Q: What does rev-vdW-DF2 give for Al(CH₃)₃* → Al(CH₃)₂* + CH₃* on the (111) face of Al₃Sc, Al/Sc-terminated, with 4.3 N(CH₃)₂ nm⁻² preadsorbed (1.16 nm² of surface per periodic cell) (remark: the saddle has no imaginary mode on a rigid slab; the layer rearranges into a higher form than its reference, and a lower one may exist; the barrier may be too low, as DFT didn't follow the whole path)?
A: The r(Al···C) of the scissile bond in the transition structure is 2.90 Å, the net Bader charge on the adsorbate in the activated complex is -0.01 e and the ΔE_ZPE‡ for the forward reaction is 0.01 eV.

Task: estimate the rev-vdW-DF2 result for the surface reaction Al(C₂H₅)Cl₂* → AlCl₂* + C₂H₅* on η2 CuAl(001) (Al/Cu termination, b < c < a setting).
Answer: r(Al···C) of the scissile bond in the transition structure 2.63 Å, abs(ν_imag) at the TS, rigid slab 64 cm⁻¹, net Bader charge on the adsorbate in the activated complex -0.52 e and ΔE_ZPE‡ for the forward reaction -0.03 eV

Task: estimate the rev-vdW-DF2 result for the reaction Al(CH3)(Cp)* → Al(CH3)* + (Cp)* on Al/Cu-terminated θ-CuAl2(101).
Answer: r(Al···C) of the scissile bond in the transition structure 2.97 Å, abs(ν_imag) at the TS, rigid slab 88 cm⁻¹, net Bader charge on the adsorbate in the activated complex -0.06 e and ΔE_ZPE‡ for the forward reaction -0.01 eV

Task: estimate the rev-vdW-DF2 result for the reaction Al(CH3)F* → AlF* + CH3* on Al-terminated NiAl(100).
Answer: r(Al···C) of the scissile bond in the transition structure 2.87 Å, abs(ν_imag) at the TS, rigid slab 42 cm⁻¹, net Bader charge on the adsorbate in the activated complex -1.06 e and ΔE_ZPE‡ for the forward reaction -0.01 eV

Q: What does rev-vdW-DF2 give for the reaction Al(C2H5)* + H* → Al* + C2H6* on Al/Ru-terminated RuAl(110)?
A: The r(Al···C) of the scissile bond in the transition structure is 2.71 Å, the d(C–H) at the transition state for the incipient bond is 1.49 Å, the abs(ν_imag) at the TS, rigid slab is 899 cm⁻¹, the net Bader charge on the adsorbate in the activated complex is 0.76 e and the ΔE_ZPE‡ for the forward reaction is -0.05 eV.

Task: estimate the rev-vdW-DF2 result for Al(C₂H₅)₂(CH₃O)* → Al(C₂H₅)(CH₃O)* + C₂H₅* on D0₂₃ ZrAl₃(110) (Al-terminated).
Answer: r(Al···C) of the scissile bond in the transition structure 2.27 Å, abs(ν_imag) at the TS, rigid slab 110 cm⁻¹, net Bader charge on the adsorbate in the activated complex -0.98 e and ΔE_ZPE‡ for the forward reaction -0.01 eV